First-principles data

β-Si3N4 (0001) surface without adsorbates, C atom (bonded to H, 2 C and Co; one of 5 alike) of intact adsorbed CoCp(CO)2, adsorption density 0.67 nm⁻² by r²SCAN on r²SCAN+rVV10 geometries (remark: the surface is metastable, as it has a lower form) -> Bader charge of C (ground state) -0.14 e, Bader charge of C (with the core hole, counting its charge) -1.22 e, adsorbate's gain of Bader electrons with the core hole (which overstates the charge transfer) 0.38, range of the initial-state C 1s shifts over the like atoms (highest less lowest) 0.34 eV